First-principles data

bare CoSi2(111), ending in a Si-Co-Si trilayer, ordered monolayer of the amine C8H19N (R-NH2 → RNH2*, R = octyl), 4.1 molecules per nm², 2 per cell by optB88-vdW on rev-vdW-DF2 geometries (remark: not checked against measurements; noisy by about 0.05 eV) -> substrate workfunction (WF) before SAM deposition 5.32 eV
clean Al(111), ordered monolayer of the phosphonic acid C6H7O3P (R-PO(OH)2 → RPO3H* + ½ H2, R = phenyl), 4.84 molecules/nm², 2 per cell by optB88-vdW on rev-vdW-DF2 geometries (remark: not checked against measurements; noisy by about 0.05 eV) -> substrate workfunction (WF) before SAM deposition 4.23 eV
clean Ir(111), ordered monolayer of the thiol C12H10S (R-SH → RS* + ½ H2, R = biphenyl-4-yl), 5.24 molecules/nm², 2 per cell by optB88-vdW on rev-vdW-DF2 geometries (remark: not checked against measurements; noisy by about 0.05 eV) -> substrate workfunction (WF) before SAM deposition 5.77 eV
bare (110) surface of RuO2, ordered monolayer of the carboxylic acid C13H26O2 (R-COOH → RCOO* + H*, R = dodecyl, H* on a surface anion), 2.55 molecules/nm², 1 per cell by optB88-vdW on rev-vdW-DF2 geometries (remark: not checked against measurements; r2SCAN+rVV10's magnetism here may be an artefact; noisy by about 0.05 eV) -> substrate workfunction (WF) before SAM deposition 5.75 eV
bare Rh(111), ordered monolayer of the carboxylic acid C9H18O2 (R-COOH → RCOO* + ½ H2, R = octyl), 4.02 molecules per nm², 1 per cell by optB88-vdW on rev-vdW-DF2 geometries (remark: not checked against measurements; noisy by about 0.05 eV) -> substrate workfunction (WF) before SAM deposition 5.45 eV
bare θ-TaN(0001), ending in Ta, ordered monolayer of the carboxylic acid C9H18O2 (R-COOH → RCOO* + ½ H2, R = octyl), 4.48 molecules per nm², 1 per cell by optB88-vdW on rev-vdW-DF2 geometries (remark: not checked against measurements; noisy by about 0.05 eV) -> substrate workfunction (WF) before SAM deposition 5.27 eV
clean Pd(111), ordered monolayer of the amine C18H39N (R-NH2 → RNH2*, R = octadecyl), 3.81 molecules/nm², 1 per cell by optB88-vdW on rev-vdW-DF2 geometries (remark: not checked against measurements; r2SCAN+rVV10's magnetism here may be an artefact; noisy by about 0.05 eV) -> substrate workfunction (WF) before SAM deposition 5.59 eV
clean Ti(0001), ordered monolayer of the phosphonic acid C8H19O3P (R-PO(OH)2 → RPO3H* + ½ H2, R = octyl), 4.49 molecules/nm², 1 per cell by optB88-vdW on rev-vdW-DF2 geometries (remark: not checked against measurements; r2SCAN+rVV10's magnetism here may be an artefact; noisy by about 0.05 eV) -> substrate workfunction (WF) before SAM deposition 4.58 eV
clean Pt(111), ordered monolayer of the alkyne C20H38 (R-C≡CH → RCC* + ½ H2, R = octadecyl), 5 molecules/nm², 1 per cell by optB88-vdW on rev-vdW-DF2 geometries (remark: not checked against measurements; noisy by about 0.05 eV) -> substrate workfunction (WF) before SAM deposition 5.99 eV
clean Cu(100), ordered monolayer of the carboxylic acid C7H5F9O2 (R-COOH → RCOO* + ½ H2, R = 1H,1H,2H,2H-perfluorohexyl), 2.63 molecules/nm², 1 per cell by optB88-vdW on rev-vdW-DF2 geometries (remark: not checked against measurements; noisy by about 0.05 eV) -> substrate workfunction (WF) before SAM deposition 4.84 eV
clean Au(111), ordered monolayer of the sulfonic acid C12H26O3S (R-SO3H → RSO3* + ½ H2, R = dodecyl), 3.92 molecules/nm², 2 per cell by optB88-vdW on rev-vdW-DF2 geometries (remark: not checked against measurements; noisy by about 0.05 eV; without the herringbone reconstruction) -> substrate workfunction (WF) before SAM deposition 5.51 eV
clean W(110), ordered monolayer of the thiol C6HF5S (R-SH → RS* + ½ H2, R = pentafluorophenyl), 2.83 molecules/nm², 1 per cell by rev-vdW-DF2 (remark: not checked against measurements) -> substrate workfunction (WF) before SAM deposition 5.08 eV
clean Ta(110), ordered monolayer of the alkyne C6H10 (R-C≡CH → RCC* + ½ H2, R = butyl), 4.35 molecules/nm², 1 per cell by optB88-vdW on rev-vdW-DF2 geometries (remark: not checked against measurements; noisy by about 0.05 eV) -> substrate workfunction (WF) before SAM deposition 4.99 eV
bare TiC(100), ordered monolayer of the thiol C4H10S (R-SH → RS* + ½ H2, R = butyl), 5.36 molecules per nm², 1 per cell by optB88-vdW on rev-vdW-DF2 geometries (remark: not checked against measurements; noisy by about 0.05 eV) -> substrate workfunction (WF) before SAM deposition 4.69 eV
bare WC(0001), ending in W, ordered monolayer of the carboxylic acid C11H5F17O2 (R-COOH → RCOO* + ½ H2, R = 1H,1H,2H,2H-perfluorodecyl), 2.73 molecules/nm², 1 per cell by optB88-vdW on rev-vdW-DF2 geometries (remark: not checked against measurements; noisy by about 0.05 eV) -> substrate workfunction (WF) before SAM deposition 5.08 eV
clean Ru(0001), ordered monolayer of the phosphonic acid C6H6F9O3P (R-PO(OH)2 → RPO3H* + ½ H2, R = 1H,1H,2H,2H-perfluorohexyl), 3.17 molecules/nm², 2 per cell by optB88-vdW on rev-vdW-DF2 geometries (remark: not checked against measurements; noisy by about 0.05 eV) -> substrate workfunction (WF) before SAM deposition 5.32 eV